alpha-quartz SiO2 in P3221, no. 154, C_O–Ge_Si complex, q = -2, point group C1 / HSE06 at r2SCAN's lattice / average distance between the defect C atom and 2 neighboring Si atoms 1.766 angstrom